Simulation summary

| Crystal | Space group | Case | Functional | Remark | Result |
|---|---|---|---|---|---|
| HfTiAs2Br2 | Pm | sheet, 2 layers | rVV10 | - | calculated E_g (direct) 0.615 eV |
| beta-V2Mn2O7 | - | - | GGA-PBE | not the ground state | Debye temperature from elastic constants 429.7 K |
| Ga2SbAs | Pmm2 | Te substituting for As (site 2 of 2), 1 in 6 | GGA-PBE | - | a-axis lattice constant 4.294 Å; b 12.88 Å; cell parameter along the c axis 6.029 Å; average distance from the dopant site to its 4 nearest neighbors 2.786 Å; relative variation of the volume per atom 3.670 % |
| β-tin-type InSb (100) surface | - | 14.5 Å thick film | GGA-PBE | - | surface energy 0.3 J/m² |
| zircon-type LuPO4 (110) surface | I41/amd, no. 141 | 7.2 Å thick film | GGA-PBEsol | - | surface energy 1.0 J/m² |
| MoWSi4 (100) surface | C2/m, no. 12 | 12.1 Å thick film | GGA-PBEsol | - | average distance from each atom to its closest neighbor 2.561 Å; slab thickness between the outermost nuclei 10.21 Å; smallest interatomic separation 2.509 Å |
| Zr2CS MAX phase | P63/mmc, no. 194 | Cl_C defect, 1 of 8 replaced | LAK | - | density of states N(E) averaged over approximately E_F ± 0.4 eV 0.362 states/eV per atom |
| Ge3Si3N8 | P31c, no. 159 | Sb_Si defect, 1 of 6 replaced | PBE+D3(BJ) | doubtful: it includes the strain energy of another functional's geometry | substitution energy E_sub 6.7 eV |